## GdCl₃ (gadolinium chloride) (Cmcm)
r²SCAN+SOC results
gadolinium orbital moment m_orb for S ∥ c: 0.017 μB
μ_orb of Gd (spins ∥ b): 0.016 μB

## TiCoIrGa (F-43m)
r2SCAN results
Curie–Weiss θ: 280 K

## Ba₁₂Au₆N (R-3)
r2SCAN results
Vzz at the Au nucleus: 14.8 ×10²¹ V/m²
quadrupole asymmetry parameter for gold: 0.50
magnitude of e²qQ/h at the Au site: 195 MHz
max. NQR freq. (Au): 102 MHz

## GaN channel with an amorphous Ti₀.₉B₀.₁O₁.₁₉N₀.₅₁ dielectric
r2SCAN results
remark: a learned potential made the glass
mass density of the insulator: 3.442 g/cc
optical dielectric constant of the insulator: 5.868

## Sr₂MgIr₂ (Immm), Mössbauer signal from 193Ir nuclei
r2SCAN results
quadrupolar splitting for Ir: -2.70 mm/s
Vzz at the Ir nucleus: -16.4 ×10²¹ V/m²
quadrupole asymmetry parameter for iridium: 0.64

## SrIrIn3 (Pnma)
r2SCAN results
Vzz at the Ir nucleus: -3.50 ×10²¹ V/m²
quadrupole asymmetry parameter for iridium: 0.98

## La₃BeVS₇ (P6₃)
r²SCAN+SOC results
magnetic anisotropy energy density: 0.046 MJ/m³
magnetic anisotropy ΔE: 0.077 meV per magnetic atom

## BiCuP2Se6 (R-3)
r²SCAN+SOC results
remark: The undoped crystal's own electrons and holes change the coefficient by 10 μV/K or more up to 10¹⁸ per cm³ at 900 K, and the second set's often at heavier doping and lower temperature too. Those values hang on the gap, and on giving electrons and holes the same relaxation time. r2SCAN usually makes a gap too narrow
σ/τ at zero doping and T = 600 K: 6.4e-05 ×10¹⁸ per Ω m s

## Cu₃Mg(OH)₆Cl₂ (P-3m1), T = 300 K
r²SCAN+rVV10 results
heat-capacity-weighted anharmonic linewidth-to-frequency ratio in percent: 1.6

## FeNi (C2/m)
r²SCAN+SOC results
magnetic anisotropy energy density: 0.017 MJ/m³
magnetic anisotropy ΔE: 0.0012 meV per magnetic atom
observed: FeNi (L1_0, P4/mmm): magnetic anisotropy constant = 1.3 MJ/m³ (298 K)

## PuGeOSe₂ (P2₁/m)
r2SCAN results
hull distance: 24 meV atom⁻¹

## YOF (Pbca)
r2SCAN results
m*_pol (electron): 6.8 m₀